Computed values

optB88-vdW//r2SCAN+rVV10 run on pristine Ru(0001), reaction [C4H7O]* + Ru(chd)(CO)3 → [C4H7O]Ru(chd)(CO)2* + CO (Ru(chd)(CO)3 = tricarbonyl(1,3-cyclohexadiene)ruthenium) at a full inhibitor layer of butanal (bound by butanal → C4H7O* + ½ H2; 3.8 per nm²), less one molecule per cell,, simulation cell cross-section 1.57 nm² (remark: not checked against measurements; the top may be a constrained point on the way into the layer) finished: transition-state energy (relative to the separated reactants) = -0.05 eV
r2SCAN+rVV10 run on amorphous SiO2 surface with an OH density of 4.1 nm⁻², reaction [C4H10O3P]* + Mo(cht)(CO)3 → [C4H10O3P]Mo(cht)(CO)2* + CO (Mo(cht)(CO)3 = tricarbonyl(cycloheptatriene)molybdenum) at a full inhibitor layer of butylphosphonic acid (bound by BuPO3H2 + OH* → PC4H10O3* + H2O; 3.4 per nm²), simulation cell cross-section 1.45 nm² (remark: not checked against measurements; a spectator ligand has slipped on or left its metal; an unconfirmed saddle; one patch of a glass that a learned potential made; the slab has a lower form) finished: transition-state energy (relative to the separated reactants) = 1.04 eV, activation barrier (from the adsorbed state) = 1.80 eV
optB88-vdW//r2SCAN+rVV10 run on pristine W(110), reaction [C2H3O2]* + Ru(tmm)(CO)3 → [C2H3O2]Ru(tmm)(CO)2* + CO (Ru(tmm)(CO)3 = tricarbonyl(trimethylenemethane)ruthenium) at a full inhibitor layer of acetic acid (bound by AcOH → C2H3O2* + ½ H2; 7.4 per nm²), less one molecule per cell,, simulation cell cross-section 1.48 nm² (remark: not checked against measurements; a lower path may exist; an unconfirmed saddle) finished: transition-state energy (relative to the separated reactants) = 1.92 eV, activation barrier (from the adsorbed state) = 2.33 eV
optB88-vdW//r2SCAN+rVV10 run on amorphous Al2O3 surface with an OH density of 7.2 nm⁻², reaction [C6H6N]* + MoCl5 → Cl* + [C6H6N]MoCl4 at a full inhibitor layer of aniline (bound by aniline + OH* → C6H6N* + H2O; 4.5 per nm²), less one molecule per cell,, simulation cell cross-section 1.11 nm² (remark: not checked against measurements; from a constrained structure, not a true saddle; one patch of a glass that a learned potential made; the slab has a lower form) finished: transition-state energy (relative to the separated reactants) = -0.42 eV, activation barrier (from the adsorbed state) = 0.44 eV